DFT results

ωB97M-V (PySCF) run on insertion reaction of SiH2 with the FH2Si–OH σ bond finished: prereactive complex binding energy = 58.85 kJ/mol
r2SCAN (VASP, on a learned potential's structure, cutoff ev: 450, mesh ang: 45) run on a Σ11(113) grain boundary in Cu finished: grain-boundary energy γGB = 0.355 J m-2
CCSD(T) at the basis limit run on HF2Si-OSiH3 finished: ΔE for the reaction with a CF radical = -1.713 eV
r2SCAN meta-GGA run on Cu Σ5(310) GB with interstitial C (site 1) and substitutional O (large-volume site) finished: E_seg per defect = -0.73 eV, grain-boundary energy γGB = -0.19 J m-2, excess volume = 1.31 Å
BEEF-vdW (VASP, free layers: 3, k points: 16, layers: 7) run on O on Ag(111) under +0.5% strain finished: ΔE_ads(O, θ = 1/4 ML) = -0.45 eV, change in surface work function upon adsorption of 1/4 ML = 1.22 eV
MP2 (PySCF) run on the insertion of CF2 into H3Si-NH2 finished: barrier to insertion = 12.03 kJ/mol
r2SCAN (CP2K, relaxed, arrangements: 3, basis: TZVP, cutoff ry: 1200, force limit: 0.025, spin orbit: False) run on Sb hop via Si(0)-Si(I)-O (entry 66, Si-Si distance 2.44 Å, Si-O-Si angle 167°) in model B of the Si(001)-SiO2 interface finished: formation energy with respect to the atom in crystalline silicon = 1.33 eV
HSE06 hybrid DFT run on Li hopping along O-Si⁴⁺-O at a Si(001)/SiO2 interface, model A (around 20: Si-O-Si 144° and 132°) at +1.0% strain with charge +1 finished: migration barrier height ΔEm = 0.38 eV
LDA (VASP, on a learned potential's structure, mesh ang: 32) run on Σ = 19 (331) copper grain boundary with a substitutional sulfur solute on the expanded site finished: E_seg per defect = -0.53 eV
r2SCAN (CP2K, on a learned potential's structure, mesh ang: 28, transmission mesh ang: 130) run on Ru (11-23) grain boundary with S at interstitial site 2 and substitutional P at the tight site finished: GB resistance-area product (RA) = 1.030 fΩ m²
r2SCAN meta-GGA run on B substituting for Ge in plane 2 (site 6, 3 Ge and 1 Si neighbors) at the a-Ti0.50(Si,Ge)0.50/Si0.5Ge0.5 interface, wide sample 6 finished: volume increase due to the dopant = -20.2 Å³, energy remaining after the dopant is removed = 0.00047 eV, absolute value of the volume change that persists after the dopant is removed = 1.2 Å³
HSE06 with spin–orbit coupling run on Al_Si at the a-Ti0.50Si0.50/Si contact (plane 5, site 2, 4 Si neighbours, sample 20) finished: segregation energy ΔE_seg vs. bulk = -0.26 eV, ΔSBH for electrons = 1.197 eV
the mean of r2SCAN and BEEF-vdW run on oxygen adsorbed on Al(111) with a subsurface Rh layer finished: ΔE_ads(O, θ = 1/4 ML) = -4.44 eV, change in surface work function upon adsorption of 1/4 ML = 0.27 eV, layer inversion energy for the two outermost layers under adsorbed oxygen = 2.3 eV atom⁻¹
kinetic Monte Carlo on the mean of r2SCAN and BEEF-vdW run on oxygen on Pt_ML/Ir(111) exposed to 1 L O2 at 450 K finished: O adatom coverage = 0.00 ML
HSE06 (VASP, on a learned potential's structure, coarse mesh) run on Σ3(112) W grain boundary co-doped with H at interstitial position 3 and P on the small-volume W site finished: E_seg per defect = -0.55 eV, grain-boundary energy γGB = -0.51 J m-2
r2SCAN (VASP, unrelaxed, k points: 2, spin orbit: False) run on In for Si in plane 2 (site 1, with 1 Ge and 3 Si as neighbours) at a contact of amorphous Ti0.33(Si,Ge)0.67 on Si0.5Ge0.5, sample 4 finished: segregation energy ΔE_seg vs. bulk = -0.94 eV, ΔSBH for electrons = 0.304 eV